{"formula": "scission by HF(aq) with H₃PO₄(aq) of the Si–N bond in the SiH(OH)₂-NHSiH₃ cluster model of SiN_x", "case": "extra explicit H2O: 3, etchant: 1 mol/L, preassociated, mechanism: associative", "xc": "LC-ωPBE-D3(BJ)/SMD//B3LYP-D4", "remark": "this method missed its lab check; no saddle was found, so a constrained structure stands in for it", "relative free energy of TS2 at 25 °C (Si-N cleavage, separated reactants taken as zero) [kJ/mol]": -8.8}